DFT results

Calculations on SiO2 (space group C2/m) with r2SCAN yield a net moment of 0.00 μB per atom.